Simulation summary

Calculations on Y₂ScGaN₄ (I-4m2, No. 119) with PET-MAD-S 1.6 (machine-learned potential) (remark: without LO-TO splitting) yield an ω_max(Γ) of 555 1/cm.
With vdW-DF3-opt1, we obtain for Sn₂GeTe₆ (P-3m1, No. 164) a DOS within ~0.2 eV of E_F of 0.587 states/eV per atom.
With DFT (r2SCAN), we obtain for Sb₃As₅O₁₄ (P-1, No. 2) an electron band mass of 1.15 mₑ.
Calculations on Mn₂Hg₅Ga (Pbam, No. 55) with DFT-PBEsol (remark: not the ground state) yield an average volume per atom of 19.6 Å3/atom.
With DFT-PBEsol, we obtain for Au₉AgIn₂ (I4/mmm, No. 139) (I4/mmm ordering, 67% unlike pairs) an average volume per atom of 17.6 Å3/atom.
With evGW0@r2SCAN, we obtain for Zn₂SnGeW₂O₁₂ (P-3, No. 147) a calculated minimum direct energy gap of 4.223 eV.
Calculations on ordered Si₁.₅Ge₀.₅C₃ (Cm, No. 8) with hybrid DFT (HSE06) yield a calculated bandgap energy of 1.25 eV.
Calculations on KBaHgSb (P-43m) with MACE-MPA-0+D3(BJ) (machine-learned potential) yield a formation energy of -0.68 eV/atom.
Calculations on MgZn2HgSe4 (I-4) with GW (G0W0 from HSE06) yield a calculated bandgap energy of 2.30 eV.
Calculations on V10MnCuSi4 (I-42m) (at 5 GPa) with DFT-PBEsol yield an average volume per atom of 12.0 Å3/atom.
With SevenNet-0 (machine-learned potential), we obtain for CoPtCu₂Al₄ (P4mm, No. 99) a formation energy of -0.51 eV/atom.
With DFT (LDA), we obtain for LiHfRhGe (F-43m, No. 216) an average volume per atom of 14.3 Å3/atom.
With MS1, we obtain for Mn₄N (Pm-3m, No. 221) (-1.5% biaxial strain parallel to (110)) (remark: doubtful) a calculated bandgap energy of 0.00 eV.
Calculations on Hf₂TiSSe₅ (P3m1, No. 156) (+1% biaxial strain parallel to (0001)) with HSE06+D3 yield a calculated minimum direct energy gap of 0.889 eV, an energy difference ΔE with respect to the unstrained lattice of 2.367 meV atom⁻¹ and an average in-plane stress (σ_xx + σ_yy)/2 (tensile > 0) of 1.528 GPa.
With DFT-PBEsol, we obtain for ZnSbAs (P3m1, No. 156) a density of 6.897 g cm⁻³, an average nearest-neighbor distance ⟨d_NN⟩ of 2.684 Å, a lattice constant a of 3.848 Å, a lattice constant c of 4.920 Å and a mean distance between the zinc site and the 6 closest atoms of 2.729 Å.
Calculations on Ba₂IrS₆ (Fm-3m, No. 225) with DFT (LDA) yield a DOS within ~0.2 eV of E_F of 1.230 states/eV per atom.